Computed values

compound  space group  method  calculated energy gap [eV]
CsRb(O2)Cl  Cm  hybrid DFT (HSE06)  2.50